Crystal, Space group, System, Method, Remark, Result, measured
"amorphous SiO₂ with fluorine, reconstructed", -, "one impact of a neutral 5 eV F atom, normal incidence, impact parameters 0.56 Å to F (1.4 Å deep) and 0.92 Å to Si (2.3 Å deep), slab at 0 K, depth measured from the topmost host atom, positive inward", r²SCAN molecular dynamics, "one trajectory, not a mean; a learned potential made the glass", "E_kin,proj(t = 88.6 fs) 0.64 eV; E_kin,proj(t = 112.6 fs) 0.43 eV; E_kin,proj(t = 154.5 fs) 0.08 eV; E_kin,proj(t = 196.5 fs) 0.05 eV", -
α-alumina, "R3̄c, No. 167", "vanadium substituting for aluminum, charge +1, spin 1/2, about C1 symmetry, nucleus: V with 6 O at 1.80 to 2.00 Å, part of the defect and with the most spin", PBEsol on HSE06 geometries, "transition-metal guests' couplings missed their lab check; the orbital term is left out, and may be large", isotropic ⁵¹V hyperfine coupling constant -113 MHz; b(⁵¹V) (A∥ = a + 2b) -103 MHz, -
the reaction SiClF3* → SiF3* + Cl* on Si-terminated tetragonal WSi2(112) precovered with 9.6 F per nm², -, 1.24 nm² cell, rev-vdW-DF2, "this method missed its lab check on clean surfaces' barriers; the barrier may be too high, as the path starts above the reactants' lowest state; the surface itself rearranges; the layer rearranges into a higher form than its reference, and a lower one may exist; may include a further rebuilding of the surface", "ETS − E(gas-phase reactant) 1.93 eV; ETS(covered) − ETS(clean), both relative to the gas phase 1.70 eV", -
reaction of H₂PO₄⁻(aq) with the low-k SiOCH model cluster Si(CH₃)(OH)₂-OSi(OH)₃ that cleaves the Si–O bond, -, "1 M etchant, 3 more waters treated explicitly, associative channel", ωB97M-V/SMD//B3LYP-D4, this method missed its lab check, "Δ‡G at 25 °C (greatest increase from the reactants or any preceding local minimum) 81.9 kJ/mol; lg(k/s⁻¹) per bond from Eyring theory at 25 °C and c(etchant) = 1 mol/L -1.6; log k2 (Eyring, per bond, k2 in M⁻¹ s⁻¹, 25 °C, infinite dilution) 0.5", -
non-crystalline In–Ga–Zn oxide with [In]:[Ga]:[Zn] = 2:2:1, -, "O atom (of a hydroxyl; neighbours Ga at 2.08 Å (which has 5 O), In at 2.23 Å (6 O), In at 2.33 Å (5 O); H at 0.973 Å; 0.97 Å from the defect) at interstitial H (charge +1; as a hydroxyl; nearest metals Ga at 2.5 Å, In at 2.7 Å, Ga at 2.8 Å, Zn at 2.8 Å and In at 2.9 Å), smeared by 1 eV, energy axis anchored to the peak position measured for ZnO", r²SCAN with a full core hole, not checked against measurements; a learned potential made the glass, "O K-edge XANES peak height (absolute cross section, peak 1 of 3) 1.56 Mb; maximum cross-section σ_max of O K-edge absorption peak 2 of 3 0.82 Mb; O K-edge XANES peak cross-section (peak 3 of 3) 0.88 Mb", -
β-gallium oxide, "C2/m, No. 12", "nitrogen-tin pair (N_O–Sn_Ga), minimum-energy configuration at every charge state", r2SCAN, not checked against measurements, "lowest eigenvalue of the elastic dipole tensor in charge state 0 (positive for lattice expansion) 9.1 eV; middle principal value of the elastic dipole tensor Pij at q = 0 (positive = expands the crystal) 10.3 eV; highest principal component of the elastic dipole tensor, P_max (charge state 0, positive for expansion of the host) 11.4 eV", -
the gas-phase protolysis Pt(acac)2 + HN(CH3)2 → Pt(N(CH3)2)(acac) + Hacac, -, "Hacac: acetylacetone (enol), acac: acetylacetonate", transition-state theory with Eckart tunneling on ωB97M-V//ωB97X-D3(BJ), this method missed its lab check on rates, log10 of the per-collision reaction probability at 100 °C in the high-pressure limit -18.6; log10 of the per-collision reaction probability at 200 °C in the high-pressure limit -14.9; log10 of the per-collision reaction probability at 300 °C in the high-pressure limit -13.1; log10 of the per-collision reaction probability at 400 °C in the high-pressure limit -11.9, -
amorphous In-Ga oxide (In:Ga = 2:1), -, "O atom (bonded to 2 In and 2 Ga; 2.94 Å from the defect) at an O vacancy holding one H (charge +1; as H on metal; the missing O was bonded to 2 In and 2 Ga; nearest metals Ga at 1.8 Å, In at 2.2 Å, Ga at 2.3 Å, In at 2.4 Å and Ga at 3.4 Å)", r2SCAN, "not checked against measurements; a learned potential made the glass; the structure isn't a minimum in HSE06; without the cell's charged background, about 0.2 eV higher per unit of positive charge; with the core hole its sign may differ", "initial-state contribution to the O 1s binding energy shift from the average over O atoms in the defect-free film 0.15 eV; O 1s binding energy shift in the initial-state approximation, relative to the same atom without the defect 0.02 eV", -
amorphous HfO2 with 6.7 OH per nm², -, "C atom (bonded to 3 H and N; one of 6 alike) of intact adsorbed Al(NMe2)3, coverage 0.84 per nm²", HSE06 ΔSCF on r²SCAN+rVV10 geometries, "its lab check passed, but had no case like this; one small patch, and a learned potential made the glass; at best metastable, as a reacted form is lower", "C 1s core-level binding energy (CLBE, from the surface's pre-adsorption vacuum level, aligned to one measured peak) 290.01 eV", -
clean Cu(111), -, "band of the bend of CH bonded to two C and Cu (mixed with the bend of CH bonded to two C; the 3rd highest in wavenumber of 8 such; 2 modes per cell) at the reacting site after the step RuCp2 → Ru(C5H5)* + C5H5*, A_cell = 0.9 nm²", r²SCAN+rVV10, not checked against measurements; the product may have lower forms, surface-normal component of the infrared intensity per cell 0.0 km/mol, -
gas-phase dissociative ionization e⁻ + IrCp(N2) → Ir(N2)⁺ + Cp + 2 e⁻, -, -, CCSD(T)//ωB97X-D3(BJ), not checked against measurements; a large triples correction, thermochemical threshold at 0 K 11.87 eV, -
HfZrO4, Pc, "Sr on Hf's site, net spin 2 μB at charge +2 and 1 μB at charge +1", HSE06, the same atoms are lower as another defect; such energies were too low in their lab check, vertical emission energy for radiative electron capture at charge state +2 3.49 eV, -
C, Fd-3m, "Cr on C's site, charge 0, spin 1, about Td symmetry, nucleus: C with 4 C at 1.50 to 1.56 Å, 2.57 Å from the atom with the most spin, mean of 12 alike", r²SCAN on HSE06 geometries, -, spin density integrated over the atom's Voronoi cell 0.018 electrons, -
amorphous In-Zn oxide (In:Zn = 1:1), -, "In atom (bonded to 5 O and 1 H; to 5 O without the defect; 2.21 Å from the defect) at an O vacancy holding one H (charge +1; as H on metal; the missing O was bonded to 1 In and 2 Zn; nearest metals Zn at 1.7 Å, Zn at 1.9 Å, In at 2.2 Å, Zn at 3.3 Å and Zn at 3.5 Å)", r2SCAN, "not checked against measurements; a learned potential made the glass; without the cell's charged background, about 0.2 eV higher per unit of positive charge; with the core hole its sign may differ", "initial-state contribution to the In 1s binding energy shift from the average over In atoms in the defect-free film 0.66 eV; In 1s binding energy shift in the initial-state approximation, relative to the same atom without the defect 0.68 eV", -
anatase titanium dioxide, "I4₁/amd, No. 141", "chromium diffusing interstitially, path: the lowest for long-range travel, charge +3", r2SCAN, not checked against measurements, migration energy barrier 1.11 eV, -
non-crystalline In–Ga–Zn oxide with [In]:[Ga]:[Zn] = 5:1:6, -, "O atom (bonded to 1 In and 3 Zn; 2.40 Å from the defect) at an O vacancy with one H 2.4 Å away (charge -1; as H on metal; the missing O was bonded to 1 In and 2 Zn; the metals nearest to the vacant site are Zn at 1.5 Å, Zn at 1.6 Å, In at 2.4 Å, Zn at 2.8 Å and Zn at 2.9 Å)", LAK on r²SCAN geometries, "such values missed their lab check; a learned potential made the glass; it may ionize in a larger cell; metals trap two of the electrons, and in HSE06 such forms are almost never as stable as charge +1", ¹⁷O NMR quadrupolar coupling parameter C_Q -1.82 MHz, -
Si₃H₈ on Si-terminated tetragonal MoSi₂(112) with 4.0 PF₃ nm⁻² preadsorbed, -, lateral cell area: 1.24 nm², rev-vdW-DF2, the surface itself rearranges; the layer rearranges into a lower form than its reference; an adsorbed state may be short-lived; the layer has a lower arrangement that the search missed; the search may have missed a lower arrangement of the layer, length of the longest Si-H bond within the adsorbed species 1.55 Å; intra-adsorbate Si–Si bond length 2.35 Å, -
N(CH₃)₂* → CH₃NCH₂* + H* on Al-terminated Al₃Ta(110) with 17.2 Al/nm² preadsorbed, -, lateral cell area: 1.4 nm², r²SCAN+rVV10//rev-vdW-DF2, "the same calculation in rev-vdW-DF2 missed its lab check on clean surfaces' barriers; the surface itself rearranges; the barrier may be too high, as the path starts above the reactants' lowest state; the saddle has no imaginary mode on a rigid slab", reverse reaction barrier with respect to separately adsorbed products 1.11 eV, -
amorphous Ni₅₅W₄₅ with one Ni atom replaced by Sb, -, averaged over the different sites, PBEsol on r²SCAN geometries, not checked against measurements; a learned potential made the glass, E_sub (vs. bulk Sb and bulk Ni) 0.89 eV, -
NbCl₅(C₂H₄)⁺(g) dissociating from its rearranged geometry to NbCl₄(C₂H₄)⁺(g) and Cl(g), -, -, ωB97M-V//ωB97X-D3(BJ), not checked against measurements, dissociation energy at 0 K 1.23 eV, -
gas-phase protolysis TaH2Cp2F + HF → TaHCp2F2 + H2, -, -, transition-state theory with Eckart tunneling on r²SCAN-D4//ωB97X-D3(BJ), the same calculation in ωB97M-V missed its lab check on rates, "log10 rate constant (cm3 molecule-1 s-1, 100 °C, high-P limit) -17.4; log10 rate constant (cm3 molecule-1 s-1, 200 °C, high-P limit) -16.5; log10 rate constant (cm3 molecule-1 s-1, 300 °C, high-P limit) -15.9; log10 rate constant (cm3 molecule-1 s-1, 400 °C, high-P limit) -15.4", -
cubic Co (cobalt), "Fm3̄m, No. 225", "(354)-oriented surface, miscut from (111), without reconstruction", PBEsol, not checked against measurements, work function Φ 4.78 eV, "Co (fcc, Fm-3m): work function 5 eV"
2H-molybdenum ditelluride, "P6₃/mmc, No. 194", gadolinium substituting for molybdenum, G0W0@r²SCAN + r²SCAN+rVV10 relaxation energies, a charge may not be stable; not converged with the cell's size; not checked against measurements; 4f levels left out, transition level ε(3−/2−) measured from the VBM 0.98 eV, -
"Ge(100)-(2×1), with one H on each dimer atom", -, "surface Ge atom (bonded to 3 Ge, and to C of the adsorbate; level with the adsorbate-free surface's top heavy atom) beside the adsorbed product of the step Ge-H* + AlMe2(OiPr) → Ge-Me* + AlHMe(OiPr), coverage 0.78 per nm²", r²SCAN+rVV10, the product may have lower forms, shortest Ge-Ge bond distance 2.45 Å; maximum Ge–Ge bond length 2.50 Å; bond length between surface Ge and adsorbate C 1.97 Å, -
non-crystalline In–Ga–Zn oxide with [In]:[Ga]:[Zn] = 1:1:4, -, "O atom (bonded to 1 Ga and 3 Zn at 1.86 to 2.05 Å), quenched sample no. 5, free of defects", LAK on r²SCAN geometries, such values missed their lab check; a learned potential made the glass, ¹⁷O NMR quadrupolar coupling parameter C_Q -2.32 MHz, -
Ge4SeS3, P-1, "I on S's site, an ordered alloy, on the 2i site with 3 Ge neighbours at a mean 2.43 Å", HSE06, a further charge may be stable; this method missed its lab check, maximum stable charge state 1 e; lowest charge state that is stable 0.00 e, -
gas-phase ligand exchange Pt(MeCp)(CH3)3 + SiH(CH3)3 → PtH(MeCp)(CH3)2 + Si(CH3)4, -, -, transition-state theory with Eckart tunneling on r²SCAN-D4//ωB97X-D3(BJ), "not checked against measurements; part of the path wasn't followed, so the barrier may be higher; a far lower saddle may exist; another path may be far faster", "log10 rate constant (cm3 molecule-1 s-1, 100 °C, high-P limit) -39.7; log10 rate constant (cm3 molecule-1 s-1, 200 °C, high-P limit) -34.7; log10 rate constant (cm3 molecule-1 s-1, 300 °C, high-P limit) -31.5; log10 rate constant (cm3 molecule-1 s-1, 400 °C, high-P limit) -29.2", -
normal spinel magnesium aluminate, -, "calcium substituting for aluminum, chemical potentials referenced to the elemental phases", rev-vdW-DF2 with HSE06 band edges, not converged with the cell's size; not checked against measurements, defect formation energy at mid-gap 2.49 eV; favored charge state for the Fermi level at the gap center -1 e, -
polar orthorhombic (Pca21) HfO2 with Sc on 6.25% of the cation sites and compensating vacancies on 1.56% of the O sites, -, "(001) film at 0% biaxial strain, one quasi-random Hf30Sc2O63 cell, uniform polarization reversal through the tetragonal structure", r2SCAN, not checked against measurements, "ΔEsw (switching barrier) 70.8 meV per formula unit; energy difference between the reversed and initial states at fixed dopant positions 6.0 meV per formula unit; spontaneous polarisation along c, taken as half the switched charge 48.7 μC/cm2", -
cation-codoped polar orthorhombic Hf₀.₅Zr₀.₅O₂ containing Sc (9.38% of cation sites) and V (9.38% of cation sites), -, "at zero stress, single quasirandom Hf₁₃Zr₁₃Sc₃V₃O₆₄ supercell without domain walls, tensor axes: 1 long axis, 3 along P (P = 0 in fluorite)", HSE06, not checked against measurements; functionals disagree widely, "d33,f (clamped film, along c) -2.00 pm/V", -
LaCl3(10-10), -, "reaction La* + 3 Cl* + 2 HI(g) → La vacancy + LaClI2(g) + 2 HCl(g) at a top La atom (originally bonded to 8 Cl), 1.96 nm² cell", ωB97M-V//r²SCAN+rVV10, r2SCAN+rVV10 missed its lab check on which materials etch, net reaction energy per atom removed 5.51 eV, -
the aqueous cleavage of the Si-N bond of Si(NHSiH3)2(NH2)-NH2 (a cluster model of silicon nitride) by H2F3⁻, -, "3 further explicit waters, etchant at 1 mol/L, associative path", ωB97M-V/SMD//B3LYP-D4, "this method missed its lab check; another path, with a much lower barrier, may be taken instead; a deeper minimum may come first, from which it would be higher; ωB97M-V's Si-N barriers are far below those from measured etch rates", ΔE‡_elec(gas) contribution to ΔG‡ (25 °C) 15.0 kJ/mol; implicit solvation contribution to the free energy barrier at 25 °C 29.4 kJ/mol; zero-point correction to the Gibbs free energy barrier at 25 °C -14.6 kJ/mol; thermal enthalpy contribution to the Gibbs free energy of activation at 25 °C 5.1 kJ/mol; -TΔS term in the Gibbs free energy barrier at 25 °C -12.5 kJ/mol, -